Simulation summary

Crystal & Case & Method & Remark & Result \\
\hline
RuCl4* → RuCl3* + Cl* on Ru(0001) precovered with 7.9 CO/nm² & 1.02 nm² cell & harmonic transition-state theory on r2SCAN+rVV10//rev-vdW-DF2 & the same calculation in rev-vdW-DF2 missed its lab check on clean surfaces' barriers; may be too fast, as any rise to the separated fragments isn't counted; may be bound too weakly, as this method favours another spin & log10 of the forward rate constant in s⁻¹ (200 °C) 8.6; log10 of the forward rate constant in s⁻¹ (300 °C) 9.4; log10 of the forward rate constant in s⁻¹ (400 °C) 10.0; log10 of the reaction probability per collision from the gas (300 °C, if the layer doesn't block it) 0.0 \\
the reaction N2O* → N2* + O* on Ir(111) precovered with 2.9 PF3 per nm² & 1.03 nm² cell & harmonic transition-state theory on rev-vdW-DF2 & this method missed its lab check on clean surfaces' barriers & log10 of the forward rate constant in s⁻¹ (200 °C) 12.0; log10 of the forward rate constant in s⁻¹ (300 °C) 12.2; log10 of the forward rate constant in s⁻¹ (400 °C) 12.3; log10 of the backward rate constant in s⁻¹ (300 °C, per site at unit coverages) -7.0; log10 of the reaction probability per collision from the gas (300 °C, if the layer doesn't block it) 0.0 \\
the reaction Rh(EtCp)(chd)* → Rh(cyclo[C(CHCH3)CHCHCHCH])(chd)* + H* on Rh(111) precovered with 7.6 O per nm² & 1.57 nm² cell, chd: 1,3-cyclohexadiene & harmonic transition-state theory on RPBE//rev-vdW-DF2 & the layer rearranges into a lower form than its reference; includes a transfer of charge that depends on the cell, and is probably overstated; the layer has a lower arrangement that the search missed; the barrier may be too high, as the path starts above the reactants' lowest state; counts from the reactant's rearranged layer; the top may be too high, as its layer is in a higher form than the reactant's; the search may have missed a lower arrangement of the layer; may be too fast, as any rise to the separated fragments isn't counted & log10 of the forward rate constant in s⁻¹ (200 °C) -8.5; log10 of the forward rate constant in s⁻¹ (300 °C) -4.9; log10 of the forward rate constant in s⁻¹ (400 °C) -2.4 \\
reaction Mo(CH2CHCH2)Cp(CO)2* + O* → Mo(CH2CHCH2)Cp(CO)* + CO2* on Mo(110) precovered with 9.1 O per nm² & lateral cell area: 1.75 nm² & harmonic transition-state theory on optB88-vdW//rev-vdW-DF2 & the same calculation in rev-vdW-DF2 missed its lab check on clean surfaces' barriers; the barrier may be too high, as the path starts above the reactants' lowest state; a lower path, on which other bonds change too, may exist; no saddle, and the path may rise further; may be too fast, as any rise to the separated fragments isn't counted & log10 of the forward rate constant in s⁻¹ (200 °C, per site at unit coverages) -4.9; log10 of the forward rate constant in s⁻¹ (300 °C, per site at unit coverages) -1.7; log10 of the forward rate constant in s⁻¹ (400 °C, per site at unit coverages) 0.6 \\